Simulation summary

Task: estimate the r2SCAN meta-GGA result for a (100) surface slab of HfZrSn<sub>2</sub>S<sub>8</sub> (thickness ≈ 12 Å, Te substituted for the outermost S).
Answer: electron affinity 5.26 eV

Task: estimate the r2SCAN meta-GGA result for a (010)-oriented surface of YHOS (P2<sub>1</sub>/m, No. 11) (t<sub>film</sub> = 5.8 Å).
Answer: electron affinity 1.98 eV

Task: estimate the HSE06 hybrid DFT result for a (001)-oriented surface of TlCdBr<sub>3</sub> (Pnma, No. 62) (t<sub>film</sub> = 7.6 Å).
Answer: electron affinity 2.76 eV

Q: What does r2SCAN meta-GGA give for a 2D sheet of Sb<sub>4</sub>Se<sub>3</sub>Te<sub>3</sub> (remark: doubtful)?
A: The electron affinity is 4.56 eV.